Computed values

Crystal & Space group & Functional & Remark & Energy relative to the composition-weighted average of Ba$_{4}$HfRu$_{3}$O$_{12}$ and Ba$_{4}$HfSn$_{3}$O$_{12}$ in their R$\bar{3}$m forms [meV/atom] \\
\hline
Ba$_{4}$HfSnRu$_{2}$O$_{12}$ & R$\bar{3}$m & N12 & doubtful: it includes the strain energy of another functional's geometry & 52.93 \\